* (ClO2F)2·HF (space group P1): r2SCAN+rVV10 theoretical density 2.24 g/cm³, ΔE vs. competing phases 24 meV per atom, cohesion energy 2.47 eV atom⁻¹
* CuIn2GeO6 (space group Pbca): DFT (r2SCAN) theoretical density 6.68 g/cm³, ΔE vs. competing phases 21 meV per atom, cohesion energy 4.57 eV atom⁻¹
* CoTiMoS6 (space group Pm): r2SCAN+rVV10 theoretical density 4.26 g/cm³, ΔE vs. competing phases 53 meV per atom, cohesion energy 4.77 eV atom⁻¹, total density of states (TDOS) at EF 0.21 per eV per atom
* Ru2InSb5 (space group P21): r2SCAN+rVV10 theoretical density 7.89 g/cm³, ΔE vs. competing phases 58 meV per atom, cohesion energy 3.97 eV atom⁻¹, total density of states (TDOS) at EF 0.02 per eV per atom